Calculated properties

| compound | space group | theory | effective isotropic shear modulus μ [GPa] | polycrystalline Young's modulus E [GPa] | Poisson's ratio of a randomly oriented polycrystal | elastic stiffness c11 [GPa] | elastic stiffness c12 [GPa] | elastic stiffness c13 [GPa] |
|---|---|---|---|---|---|---|---|---|
| NaOsO3 | Pnma | revPBE+D3 | 92.5 | 232 | 0.251 | 276 | 67.3 | 140 |